DFT results

## orthorhombic aluminum manganese tungsten oxide (Al2MnWO8) (Cmmm)
HSE06 hybrid DFT results
mh* (harmonic average over directions): 1.677 m_0
max. atomic spin moment ms: 2.726 μB